Calculated properties

[r2SCAN+rVV10] cubic LaTe (100) on a cubic Cu₃NbS₄ (110) substrate: interface dipole = -2.73 eV
[r2SCAN] SrPdPt₃B (#191): highest NQR line (B) = 0.209 MHz
[r2SCAN] MnIrPdAl (I-4m2), 193Ir Mössbauer spectrum: quadrupole splitting (Ir) = 1.72 mm/s, field gradient Vzz (Ir) = 11.1 ×10²¹ V/m², field gradient's asymmetry (Ir) = 0.00
[HSE06] rhombohedral lanthanum aluminium oxide, V_O–Hᵢ complex (remark: shallow levels aren't counted): highest stable charge = 3 e
[r2SCAN+SOC] Mn₂AuC (#194): orbital moments (spins along c, Mn) = 0.013 μB, orbital moments (spins along c, C) = 0.000 μB, orbital moments (spins along a, Mn) = -0.012 μB, orbital moments (spins along a, C) = -0.002 μB
[r2SCAN] SrAu₂P₄ (#70), 197Au Mössbauer spectrum: quadrupole splitting (Au) = -8.06 mm/s, field gradient Vzz (Au) = -75.8 ×10²¹ V/m², field gradient's asymmetry (Au) = 0.10
[r2SCAN+rVV10] HgNpSnBr6 (P312): field gradient Vzz (Hg) = -0.53 ×10²¹ V/m², field gradient's asymmetry (Hg) = 0.00, quadrupole coupling size (Hg) = 4.97 MHz, highest NQR line (Hg) = 2.48 MHz, field gradient Vzz (Sn) = 0.084 ×10²¹ V/m²
[GW (G₀W₀@r2SCAN)] SrAu₂GeS₄ (#23): computed band gap = 1.97 eV
[r2SCAN] Nb₂Se₃/SiGe (001): interface energy = 0.80 J/m²
[r2SCAN+SOC] Sc₆MnZn₅ (#71): orbital moments (spins along a, Mn) = 0.015 μB, orbital moments (spins along c, Mn) = 0.013 μB
[r2SCAN+SOC] Mg₅CrS₆ (#12): magnetic anisotropy constant = 0.0004 MJ/m³, magnetic anisotropy energy = 0.0005 meV per magnetic atom
[r2SCAN+SOC] Ge₅Te₄Se (#12), holes (remark: The undoped crystal's own electrons and holes change the coefficient by 10 μV/K or more up to 10¹⁸ per cm³ at 300 K, up to 10¹⁹ at 600 K and up to 10²⁰ at 900 K, and the second set's often at heavier doping and lower temperature too. Those values hang on the gap, and on giving electrons and holes the same relaxation time. r2SCAN usually makes a gap too narrow. HSE06 gives these bands a gap of 0.27 eV): Seebeck coefficient at 300 K (doping 1e+20 per cm³) = 85 μV/K
[r2SCAN+rVV10] Pd(SO4)2 (C2/m), at 600 K: median free path (heat carriers) = 6.5 nm
[r2SCAN+rVV10] BaSrAu (#107): resistivity times mean free path along worst axis = 34.3 ×10⁻¹⁶ Ω m²
[r2SCAN] Cu₃AuSn (#198): field gradient Vzz (Au) = -1.64 ×10²¹ V/m², field gradient's asymmetry (Au) = 0.00
[r2SCAN shifted to the HSE06 gap] RbFeH₄ (#12): direct absorption at 589 nm = 16 per μm
[r2SCAN] NbGe₂/H-terminated diamond (001): interface energy = 1.59 J/m²
[r2SCAN] IrCu₂Zn (#119): field gradient Vzz (Ir) = 4.41 ×10²¹ V/m², field gradient's asymmetry (Ir) = 0.00, quadrupole coupling size (Ir) = 87.0 MHz, highest NQR line (Ir) = 43.5 MHz
[r2SCAN+rVV10] Ag₂HgSnSe₂S₂ (#5): field gradient Vzz (Hg) = 14.1 ×10²¹ V/m², field gradient's asymmetry (Hg) = 0.68, quadrupole coupling size (Hg) = 132 MHz, highest NQR line (Hg) = 70.8 MHz
[r2SCAN+rVV10] Hg₂TcF₅ (#12): field gradient Vzz (Hg) = 22.2 ×10²¹ V/m², field gradient's asymmetry (Hg) = 0.78, quadrupole coupling size (Hg) = 207 MHz, highest NQR line (Hg) = 114 MHz
[r2SCAN+U] EuZn13 (Fm-3c): Curie temperature = 4.7 K, mean field temperature = 5.6 K, Curie Weiss temperature = 5.6 K, magnon bandwidth = 0.84 meV; vs expt.: Curie-Weiss temperature = 18 K (NaZn13 type)
[r2SCAN+rVV10] cubic CaO (100) on a kesterite-type Cu₂ZnSnS₄ (001) substrate: work of separation = 0.88 J/m², shortest distance across = 1.93 Å, interface dipole = -2.17 eV
[r2SCAN+rVV10 with HSE06 band edges] cubic LaAlO₃ (110) with a rhombohedral Bi₂Te₂Se (0001) overlayer (remark: this method missed its lab check): conduction offset (film less substrate) = -2.64 eV
[r2SCAN+rVV10] HgZr₂I₄ (#12): field gradient Vzz (Hg) = 4.49 ×10²¹ V/m², field gradient's asymmetry (Hg) = 0.16, quadrupole coupling size (Hg) = 42.0 MHz, highest NQR line (Hg) = 21.1 MHz